Computed values

When tetragonal lead titanium oxide is calculated with DFT-PBEsol, the lowest optical phonon at the zone centre (negative if imaginary) is 93.58 cm⁻¹, the mean lattice thermal conductivity at 300 K is 4.929 W/(m K), the lattice thermal conductivity across the c axis at 300 K is 5.660 W/(m K) and the mean lattice thermal conductivity at 300 K with a single isotope of each element is 4.939 W/(m K). In experiments on it, the thermal conductivity is 2 W/(m K) (single crystal).

When Ba₂Au₂Sn (space group Immm, No. 71) (-1.5% isotropic strain within the (100) plane) is calculated with MACE-MPA-0 (machine-learned potential) (remark: without LO-TO splitting), the highest zone-center phonon frequency is 91 cm⁻¹.